Simulation summary

ordered Hf0.5Zr0.5O2 in #7, Rh_{Hf} defect, polar orthorhombic phase, Hf and Zr in alternate (001) planes, charge 0, spin 1/2, about C1 symmetry, nucleus: Zr with 7 O at 2.06 to 2.29 Å, 3.62 Å from the atom with the most spin
functional: HSE06
remark: hardly checked against measurements for such a metal; the isotropic part is numerically unsure by about 3 MHz; the isotropic part lacks core polarization
isotropic ⁹¹Zr hyperfine coupling a: -12.8 MHz

m-zirconium oxide, (Ge_{Zr}–Sc_{Zr}) defect complex, charge 0, spin 1/2, about C1 symmetry, nucleus: Zr with 7 O at 2.04 to 2.33 Å, 2.17 Å from the atom with the most spin
functional: DD-PBE0 on HSE06 geometries
remark: a lower, rearranged state exists; the isotropic part is numerically unsure by about 3 MHz; the isotropic part lacks core polarization
isotropic ⁹¹Zr hyperfine coupling a: 12.5 MHz